DFT results

When HfCl4 adsorbed on a full inhibitor layer of (dimethylamino)trimethylsilane (bound by SiMe3(NMe2) → SiC5H14N* + ½ H2; 2.0 per nm²) on bare molybdenum(110) (slab cell with a surface area of 1.54 nm²) is calculated with transition-state theory on r2SCAN+rVV10 (remark: not checked against measurements; it binds more strongly between the inhibitors; with estimated vibrations), the decadic logarithm of the molecular desorption rate constant in s⁻¹ at 150 °C is 12.3.
We ran transition-state theory on rev-vdW-DF2//r2SCAN+rVV10 on bis(ethylcyclopentadienyl)ruthenium adsorbed on a full inhibitor layer of ethanol (bound by EtOH → C2H5O* + ½ H2; 5.7 per nm²), less one molecule per cell, on bare ruthenium(0001) (slab cell with a surface area of 1.57 nm²) (remark: not checked against measurements; with estimated vibrations) and found that its decadic logarithm of the molecular desorption rate constant in s⁻¹ at 150 °C is 12.4.
When bis(ethylcyclopentadienyl)ruthenium adsorbed on a full inhibitor layer of dichlorodimethylsilane (bound by SiMe2Cl2 + H* → SiC2H6Cl* + HCl; 2.8 per nm²) on OH-terminated amorphous SiO2 (4.1 OH nm⁻²) (slab cell with a surface area of 1.45 nm²) is calculated with transition-state theory on ωB97M-V//r2SCAN+rVV10 (remark: not checked against measurements; one patch of a glass that a learned potential made; the slab has a lower form; with estimated vibrations), the decadic logarithm of the molecular desorption rate constant in s⁻¹ at 150 °C is 10.8 and the decadic logarithm of the molecular desorption rate constant in s⁻¹ at 250 °C is 12.3.
We ran transition-state theory on HSE06-D3(BJ)//r2SCAN+rVV10 on PCl3 adsorbed on Si(100)-(2×1) with two H per dimer, one on each dimer atom (slab cell with a surface area of 1.18 nm²) (remark: not checked against measurements) and found that its decadic logarithm of the molecular desorption rate constant in s⁻¹ at 150 °C is 11.6, its decadic logarithm of the molecular desorption rate constant in s⁻¹ at 250 °C is 12.4 and its decadic logarithm of the molecular desorption rate constant in s⁻¹ at 350 °C is 12.9.
When tricarbonyl(trimethylenemethane)ruthenium adsorbed on a full inhibitor layer of bis(dimethylamino)dimethylsilane (bound by SiMe2(NMe2)2 + H* → SiC4H12N* + C2H7N; 1.7 per nm²) on OH-terminated amorphous HfO2 (6.7 OH nm⁻²) (slab cell with a surface area of 1.19 nm²) is calculated with transition-state theory on r2SCAN+rVV10 (remark: not checked against measurements; one patch of a glass that a learned potential made; with estimated vibrations), the decadic logarithm of the molecular desorption rate constant in s⁻¹ at 150 °C is 12.5.
When H2 adsorbed on a full inhibitor layer of aniline (bound by aniline + OH* → C6H6N* + H2O; 3.6 per nm²) on w-CoO(0001) with a bridging OH density of 5.7 × 10¹⁴ cm⁻² (Co native oxide model) (slab cell with a surface area of 1.40 nm²) is calculated with transition-state theory on rev-vdW-DF2//r2SCAN+rVV10 (remark: r2SCAN+rVV10 missed its lab check on layers' densities and losses; includes a rearrangement of the surface; the reference surface relaxed to a lower form; this method nearly closes the oxide's gap), the decadic logarithm of the molecular desorption rate constant in s⁻¹ at 150 °C is 12.1, the decadic logarithm of the molecular desorption rate constant in s⁻¹ at 250 °C is 12.3, the decadic logarithm of the molecular desorption rate constant in s⁻¹ at 350 °C is 12.5 and the decadic logarithm of the molecular desorption rate constant in s⁻¹ at 450 °C is 12.6.
When Mo(CO)6 adsorbed on a full inhibitor layer of benzenethiol (bound by PhSH → C6H5* + S* + ½ H2; 2.0 per nm²) on bare tungsten(110) (slab cell with a surface area of 1.48 nm²) is calculated with transition-state theory on optB88-vdW//r2SCAN+rVV10 (remark: not checked against measurements; with estimated vibrations), the decadic logarithm of the molecular desorption rate constant in s⁻¹ at 150 °C is 11.6.
We ran transition-state theory on r2SCAN+rVV10 on Mo(CO)6 adsorbed on a full inhibitor layer of 2,2,6,6-tetramethyl-3,5-heptanedione (enol) (bound by Hthd + NH2* → C11H19O2* + NH3; 1.7 per nm²) on amorphous Si3N4 with 4.3 NH2 and 4.3 NH per nm² (1.16 nm² cell) (remark: not checked against measurements; one patch of a glass that a learned potential made; the slab has a lower form; with estimated vibrations) and found that its decadic logarithm of the molecular desorption rate constant in s⁻¹ at 150 °C is 12.7.
We ran transition-state theory on r2SCAN+rVV10 on tetrakis(dimethylamido)zirconium adsorbed on a full inhibitor layer of acetylacetone (enol) (bound by Hacac → C5H7O2* + ½ H2; 3.4 per nm²) on bare TiN(100) (1.78 nm² cell) (remark: not checked against measurements; its electronic state is in doubt; with estimated vibrations) and found that its decadic logarithm of the molecular desorption rate constant in s⁻¹ at 150 °C is 11.9.
When tetrakis(dimethylamido)zirconium adsorbed on a full inhibitor layer of acetic acid (bound by AcOH → C2H3O2* + ½ H2; 6.7 per nm²) on bare Cu(111) (1.48 nm² cell) is calculated with transition-state theory on optB88-vdW//r2SCAN+rVV10 (remark: not checked against measurements; with estimated vibrations), the decadic logarithm of the molecular desorption rate constant in s⁻¹ at 150 °C is 11.0 and the decadic logarithm of the molecular desorption rate constant in s⁻¹ at 250 °C is 12.5.
When Mo(CO)6 adsorbed on a full inhibitor layer of 1-octanethiol (bound by OctSH + OH* → C8H17S* + H2O; 4.5 per nm²) on OH-terminated amorphous Al2O3 (7.2 OH nm⁻²) (slab cell with a surface area of 1.11 nm²) is calculated with transition-state theory on HSE06-D3(BJ)//r2SCAN+rVV10 (remark: not checked against measurements; one patch of a glass that a learned potential made; the slab has a lower form; with estimated vibrations), the decadic logarithm of the molecular desorption rate constant in s⁻¹ at 150 °C is 12.5.
We ran transition-state theory on rev-vdW-DF2//r2SCAN+rVV10 on bis(ethylcyclopentadienyl)ruthenium adsorbed on a full inhibitor layer of butanethiol (bound by BuSH + OH* → C4H9S* + H2O; 5.2 per nm²), less one molecule per cell, on amorphous InGaZnO4 with 6.9 OH per nm² (1.16 nm² cell) (remark: not checked against measurements; one patch of a glass that a learned potential made; the slab has a lower form; with estimated vibrations) and found that its decadic logarithm of the molecular desorption rate constant in s⁻¹ at 150 °C is 11.9.